Simulation summary

r2SCAN+rVV10 with HSE06 band edges run on 1L BiOBr on a TiN(110) electrode (remark: the sheet didn't stay whole; this method failed a lab check: a barrier's change between two contacts, against spectra) finished: p-type barrier height = 3.83 eV
a dielectric-dependent hybrid + spin-orbit coupling run on NaSbO3/SrTiO3 on SrTiO3(001) finished: valence band lineup (NaSbO₃ measured from SrTiO₃) = -1.084 eV, computed band gap Eg of NaSbO₃ = 3.315 eV, computed band gap Eg of SrTiO₃ = 3.447 eV
r2SCAN+rVV10 with HSE06 band edges run on tetragonal HgCdTe₂(100) [zincblende (110)]/cubic CdTe(110), lattice match 2 (remark: not checked against measurements) finished: valence band lineup (HgCdTe₂ measured from CdTe) = 0.22 eV, conduction band lineup (HgCdTe₂ measured from CdTe) = -0.64 eV
r2SCAN+rVV10 run on Fm-3m Rh2P(110) on Pm-3m Pd3Sn(110) finished: work of separation (WoS) = 3.36 J/m^2, minimum interfacial distance = 2.18 angstrom, work function difference (Rh₂P minus Pd₃Sn) = 0.56 eV
dielectric-dependent PBE0 run on amorphous Al2Ti2O7 on 4H-SiC (remark: a learned potential made the glass) finished: computed gate dielectric bandgap = 5.571 eV
r2SCAN+rVV10 with HSE06 band edges run on half-Heusler NbFeSb(110)/X₁-La₂SiO₅(010) finished: valence band lineup (NbFeSb measured from La₂SiO₅) = 3.41 eV, conduction band lineup (NbFeSb measured from La₂SiO₅) = -1.58 eV
DFT-HSE06 run on ScSi(010)/Si(001) interface with Ga substituted for Si, 1.69×10¹⁴ per cm² (remark: a lone dopant may differ; an idealized interface; the same calculation in r2SCAN failed its lab check) finished: energy difference ΔE for Si-site substitution in bulk-like Si, measured from the main interface site = 1.33 eV, ΔE (substituting for Si in Si atomic layer 3, relative to the main interface site) = 0.14 eV, energy at the substitutional site in the second Si atomic layer relative to the main interface site = 0.00 eV, energy difference ΔE (Si site in the bulk-like region of ScSi minus main interfacial site) = 0.81 eV
r2SCAN+rVV10 run on P63/mmc MnTe(10-10) on P63cm GdInO3(10-10) finished: work of separation (WoS) = 0.33 J/m^2, minimum interfacial distance = 3.04 angstrom, interfacial dipole shift = -0.21 eV
r2SCAN+rVV10 with HSE06 band edges run on 1L GaS on a Bi(011̄2) electrode (remark: this method failed a lab check: a barrier's change between two contacts, against spectra) finished: n-type barrier height = 0.617 eV, p-type barrier height = 2.657 eV
r2SCAN+rVV10 run on film of C49 ZrSi₂(010) on HfO₂(010) [Pbca] (remark: this method failed a lab check: work of separation) finished: work of separation (WoS) = 2.44 J/m^2
r2SCAN+rVV10 run on film of pyrite-type PdSb₂(100) on trigonal La₂O₃(0001) finished: minimum interfacial distance = 2.07 angstrom, interfacial dipole shift = 0.77 eV
r2SCAN+rVV10 run on film of fcc Pt(100) on kesterite Cu₂ZnGeTe₄(001) (remark: this method failed a lab check: work of separation) finished: work of separation (WoS) = 2.49 J/m^2
r2SCAN+rVV10 run on film of trigonal La₂O₃(011̄1) (distorted by relaxation) on cubic FeCo(110) (remark: this method missed its lab check) finished: static relative permittivity of the film normal to the interface = 24.9
DFT-HSE06 run on TiSi(111)/Si(001) interface with Ge substituted for Si, 1.12×10¹⁴ per cm² (remark: an idealized interface; the same calculation in r2SCAN failed its lab check) finished: energy difference ΔE for Si-site substitution in bulk-like Si, measured from the main interface site = 0.13 eV, ΔE (substituting for Si in Si atomic layer 3, relative to the main interface site) = 0.07 eV, E(Si site, 1st atomic layer of Si) − E(main interface site) = 0.00 eV, energy difference ΔE (Si site in the bulk-like region of TiSi minus main interfacial site) = 0.47 eV
r2SCAN+rVV10 run on Pd(001)/Si-terminated W₅Si₃(110) (W5Si3 type) stack finished: film–substrate separation = 1.29 angstrom
r2SCAN with HSE06 band edges run on Si(110) with a NbIr overlayer (remark: this method failed its lab check) finished: n-type barrier height = 0.55 eV, p-type barrier height = 0.57 eV
a dielectric-dependent hybrid + spin-orbit coupling run on Sr0.5Ca0.5SnO3/K0.5Ag0.5Ta0.5Nb0.5O3 on KTaO3(001) finished: valence band lineup (Sr₀.₅Ca₀.₅SnO₃ measured from K₀.₅Ag₀.₅Ta₀.₅Nb₀.₅O₃) = -0.957 eV, computed band gap Eg of Sr₀.₅Ca₀.₅SnO₃ = 4.670 eV, computed band gap Eg of K₀.₅Ag₀.₅Ta₀.₅Nb₀.₅O₃ = 3.101 eV
r2SCAN with HSE06 band edges run on GaSb(001) with a Nb₃In overlayer (remark: this method failed its lab check) finished: n-type barrier height = 0.45 eV, p-type barrier height = 0.09 eV
r2SCAN+rVV10 with HSE06 band edges run on cubic KCl(100)/orthorhombic Mg₂SiO₄(010) finished: valence band lineup (KCl measured from Mg₂SiO₄) = 0.48 eV, conduction band lineup (KCl measured from Mg₂SiO₄) = 0.29 eV
DFT-HSE06 run on Y₃Si₅(0001)/Si(111) contact (remark: an idealized interface; the same calculation in r2SCAN failed its lab check) finished: electron injection barrier at the contact = 0.19 eV, ΦBp = 0.96 eV
r2SCAN+rVV10 with HSE06 band edges run on hexagonal MnBi(101̄0)/monoclinic As₂Se₃(010) stack (remark: this method failed a lab check: a barrier's change between two metals on one substrate) finished: n-type barrier height = 1.34 eV, p-type barrier height = 0.63 eV
r2SCAN+rVV10 run on film of cubic DyH₂(111) on palmierite-type Sr₃V₂O₈(0001) (remark: this method failed a lab check: work of separation) finished: work of separation (WoS) = 0.63 J/m^2
DFT-r2SCAN run on β-Ga₂O₃(001) with a Hf overlayer finished: energy per unit interface area = -5.80 J/m^2
r2SCAN+rVV10 with HSE06 band edges run on Bi(0001) on Pb-ended PbTiO3(100) (tetragonal perovskite structure) finished: n-type barrier height = 1.97 eV